DFT results

| formula | space group | case | theory | remark | result |
|---|---|---|---|---|---|
| the gas-phase dissociative electron attachment e⁻ + Rh(MeCp) → Rh⁻ + MeCp | - | - | PBE0-D3(BJ)//ωB97X-D3(BJ) | not checked against measurements; an atom's spin-orbit lowering may be too small | thermochemical threshold energy at 0 K 2.06 eV |
| gas-phase ion-pair formation e⁻ + Ru(dmae)2 → Ru(dmae)⁺ + dmae⁻ + e⁻ | - | dmae: 2-dimethylaminoethoxo | ωB97M-V//ωB97X-D3(BJ) | not checked against measurements; a ground state's spin is unsure | thermochemical threshold energy at 0 K 9.10 eV |
| N on O's site in amorphous In-Zn oxide (In:Zn = 1:2) | - | at an O site originally bonded to Zn at 1.88 Å, In at 2.03 Å, In at 2.05 Å | r2SCAN meta-GGA | a learned potential made the glass; not checked against measurements, and a related check on crystals missed; one site in one model | reaction energy of filling the O vacancy (negative if favourable) (from ½N2, charge 0 when empty and -1 when filled, Fermi level at the conduction band minimum) 1.04 eV; reaction energy of filling the O vacancy (negative if favourable) (from ½N2, charge +2 when empty and -1 when filled, Fermi level at the conduction band minimum) 0.39 eV |
| rhombohedral Sb2Te3 | R-3m | interstitial Ti | r2SCAN+rVV10 with HSE06 band edges | an unsure finite-size correction; a lower state may be missing; spin-orbit coupling matters here, and is left out; less sure for a partly filled d or f shell; this method missed its lab check | transition level above valence band (+2/+1) 0.42 eV; transition level below conduction band (+2/+1) 0.01 eV |